DD-RSH-CAM run on alpha-trisilicon tetranitride, Ar interstitial finished: distance from the Ar atom to its nearest neighbour, N (charge 0) = 2.55 Å, distance from the Ar atom to its nearest neighbour, N (charge -2) = 2.57 Å
one-shot HSE06 on r2SCAN+rVV10 orbitals and geometries run on unsupported 10-cation-layer ZrO2 (-101) slab cleaved from the monoclinic P21/c phase, clean surface (remark: this method missed its lab check; the k-mesh can miss a band edge) finished: ionisation energy (from the bulk band edge, mean of both faces) = 7.29 eV
transition-state theory on optB88-vdW//r2SCAN+rVV10 run on hydroxylated hexagonal La2O3(0001), with 10.0 OH per nm², reaction HfCl4 → HfCl3* + Cl*, 1.20 nm² cell, gas at 10 Pa (remark: r2SCAN+rVV10 missed its lab check on sticking probabilities; includes a rearrangement of the surface; other bonds change too; the slab has a lower form; the surface has many forms, and lower ones may exist) finished: Arrhenius activation energy of the reaction from the adsorbed state (250 °C) = 0.71 eV, log10 of the rate constant of the reaction from the adsorbed state in s⁻¹ (250 °C) = 6.1, log10 of the forward rate per site in s⁻¹, ignoring the reverse reaction (250 °C) = 4.1
r2SCAN+rVV10 run on epitaxial Ru strained to the in-plane lattice of Ni(110), 2-layer film finished: work function = 4.79 eV, shortest distance from the first layer to substrate Ni = 2.54 Å, Bader charge per atom of the first layer = 0.00 e, magnitude of the top layer's Hirshfeld spin moment per atom = 0.36 μB, top layer's d-band centre relative to the Fermi level = -1.74 eV
detailed balance with unit sticking on r2SCAN+rVV10//rev-vdW-DF2 run on CH3C(CH3)C(CH3)CH3/Ru(0001) (remark: the same calculation in rev-vdW-DF2 missed its lab check on binding energies) finished: log10 of the desorption rate constant in s⁻¹ (200 °C) = 1.6, log10 of the desorption rate constant in s⁻¹ (300 °C) = 4.6, log10 of the desorption rate constant in s⁻¹ (400 °C) = 6.6
r2SCAN run on alpha-calcium difluoride, substitutional La impurity at the Ca site, lowest-energy configuration for each charge state (remark: not checked against measurements) finished: relaxation volume (charge +1, Fermi level at the valence band top) = 10.5 Å³, relaxation volume (charge +1, Fermi level at the conduction band bottom) = 21.2 Å³, slope of the formation energy with tensile biaxial strain in the (001) plane (charge +1, Fermi level at the valence band top) = -84 meV/%, slope of the formation energy with tensile strain under uniaxial stress along [110] (charge +1, Fermi level at the valence band top) = -22 meV/%
RPBE run on single Mo adatom on one layer of pseudomorphic Co on Rh(111) (remark: not checked against measurements; the adatom is metastable, as it's lower once it enters or rearranges the surface; it's partly embedded in the top layer; the added element's arrangement is assumed) finished: hopping diffusion barrier in the easiest direction = 0.543 eV, barrier for exchange with a surface atom = 0.497 eV
r2SCAN+rVV10 run on GaN in the flat-layer P6_3/mmc-type hexagonal structure (planarity imposed), 25% of cation sites occupied by Gd, no applied stress, one SQS realization with cell contents Ga36Gd12N48 finished: effective coordination number of Ga = 3.5, mean bond length of Ga = 1.967 Å, effective coordination number of Gd = 4.6, mean bond length of Gd = 2.281 Å, effective coordination number of N = 3.3, mean bond length of N = 2.009 Å
transition-state theory on optB88-vdW//r2SCAN+rVV10 (no better than guessing on published processes) run on bare Mo(110) versus α-cristobalite SiO2(101) with 4.9 single silanols per nm², initial uptake of MoO2Cl2 after the inhibitor (dimethylamino)trimethylsilane (100 Pa; a layer with a one-molecule gap in each cell wherever it stays), precursor at 10 Pa (remark: r2SCAN+rVV10 missed its lab check on sticking probabilities; first steps on ideal surfaces, not a film's selectivity; this approach missed its lab check on selectivity; uptake on Mo(110) may be too high; uptake on hydroxylated cristobalite may be too high) finished: log10 of the uptake rate on Mo(110) over that on hydroxylated cristobalite (250 °C) = 5.0, log10 of the uptake rate on Mo(110) over that on hydroxylated cristobalite (400 °C) = 5.0, log10 of the uptake rate on Mo(110) over that on hydroxylated cristobalite (550 °C) = 5.0
LAK on r2SCAN geometries run on amorphous Ga2O3, Ga atom (bonded to 5 O; 3.35 Å from the defect) at an O vacancy holding one H (charge +1; as H on metal; the missing O was bonded to 3 Ga; nearest metals Ga at 1.7 Å, Ga at 2.0 Å, Ga at 2.0 Å, Ga at 2.9 Å and Ga at 3.1 Å) (remark: such values missed their lab check; a learned potential made the glass) finished: quadrupole coupling C_Q of ⁷¹Ga = 21.2 MHz
HSE06 ΔSCF on r2SCAN geometries run on melt-quenched amorphous InGaZnO4 (quench rate 3 K/ps), Zn atom (neighbours O at 1.92, 2.10 and 2.11 Å; H at 1.58 Å; nearest metal Ga at 2.94 Å; 1.58 Å from the defect) at an O vacancy holding one H (charge -1; as H on metal; the missing O was bonded to 1 Ga and 3 Zn; nearest metals Zn at 2.0 Å, Ga at 2.0 Å, In at 2.1 Å, Zn at 2.8 Å and Ga at 2.9 Å) (remark: not checked against measurements; a learned potential made the glass; metals trap two of the electrons, and in HSE06 such forms are almost never as stable as charge +1; without the cell's charged background, about 0.2 eV higher per unit of positive charge) finished: core-level Zn 2p binding-energy shift (relative to its element's mean in the defect-free film) = 0.18 eV
PBEsol run on stack of monoclinic HfO2(001) between TiN(111) electrodes (remark: one small model of the interface) finished: number of Bader electrons gained by the electrode per interface area = -4.89 per nm²
PBEsol on r2SCAN+rVV10 geometries run on a free-standing (111) film of 5 cation layers cut from polar orthorhombic (Pca21) HfO2, polar axis c, 1×2 cell, with 1 × (OH⁻ added on the positive face and H⁺ added on the negative face) per 90 Å² cell (remark: not checked against measurements; includes the effect of the field from its faces' net charge) finished: excess energy per surface area (mean of both faces, relative to the crystal and free H2O at 0 K) = 1.178 J/m², energy relative to the bulk monoclinic (P21/c) phase and free H2O at 0 K = 390.2 meV per cation, energy change from the bare film (per pair of charges put on the faces, taking up H2O, negative if favorable) = -2.740 eV
r2SCAN run on substitutional Y_Hf in a Mo(110)/m-HfO2(010)/Mo(110) stack with 5.6 excess O atoms per nm², in the m-HfO2 dielectric, 3.0 Å from the terminating plane of the electrode at interface 1, first shell of 7 O, density per area 9.4×10¹³ cm⁻² (remark: one site in one model; includes another atom's leaving its site; not checked against measurements) finished: formation energy at the electrode's Fermi level (against hcp Y and hcp Hf) = -0.13 eV
HSE06 run on self-trapped holes (a peroxide at charge +2) in amorphous In-Ga-Zn oxide (In:Ga:Zn = 1:2:1) (remark: a learned potential made the glass; not checked against measurements, and a related check on crystals missed) finished: standard deviation over sites at the top of the valence band of the transition level (+2/0) = 0.23 eV, standard deviation over sites at the top of the valence band of the transition level above valence band (+2/0) = 0.17 eV
PBE0-D3(BJ)/SMD//B3LYP-D4 run on aqueous cleavage of the Sn-O bond of Sn(OH)3-OZn(OH)(H2O)2 (a cluster model of an oxide of In, Ga, Zn or Sn, such as IGZO or ITO) by H2O2 (keeping its O-O bond), 3 additional explicit waters, etchant concentration 1 mol/L, via initial coordination of the entering group to the metal (remark: this method missed its lab check; the change with temperature is unreliable; another path, with a much lower barrier, may be taken instead; the metal has fewer neighbors than in many solids, so may react far more easily than its film; the metal may hold too few waters; ωB97M-V's barriers on metals are below measured ones; forms with a further bridge, which can be much lower, were left out) finished: log10 of the Eyring rate per bond in s⁻¹ (80 °C, 1 mol/L of etchant) = 5.6